First-principles data

| Compound | Space group | System | Method | Result |
|---|---|---|---|---|
| TiTa2Si2 | P4/mbm | (100) facet, 6.6 Å slab | r2SCAN meta-GGA | E_surf 3.0 J/m2 |
| Y4HfN5 | I4/m | B-for-N substitution (BN) (next to 2 Hf and 4 Y), substituted fraction x = 1/15 | HSE06 hybrid DFT | electronic DOS in a window of about ±0.4 eV centered on the Fermi energy 0.086 states/eV per atom |
| silver antimony disulfide (AgSbS2) | P4mm | (100) facet, 11.0 Å slab | WC | E_vac − E_VBM 4.8 eV |
| NiAgIn2 | Imm2 | (010) surface, 4.3 Å film | DFT (PBEsol) | calculated Eg 0.0 eV |